DFT results

1. Sc2Cu4Ga3Al (P-4m2), Fe substituting for Al, 1 in 4: r²SCAN+rVV10 density of states within about 0.4 eV of the Fermi level 0.528 states/eV per atom, spin polarisation near the Fermi level -2.88 %, net spin moment of the cell 2.617 μB, largest spin moment on one atom 2.993 μB
2. Mg3ScZn8 (P3m1, trigonal), neutral zinc vacancy defect (site 3 of 4), calculated in a cell of 36 atoms: r2SCAN density of states within about 0.4 eV of the Fermi level 0.340 states/eV per atom